Calculated properties

ZrTi3O8 [P2] was studied in GFN1-xTB (tight binding), where its cell volume per atom equals 9.7 A^3/atom.
Within rev-vdW-DF2, CuCdH₂F₂ [Cmmm, no. 65] is found to have a N(E) within ~0.2 eV of EF of 0.248 states/eV per atom.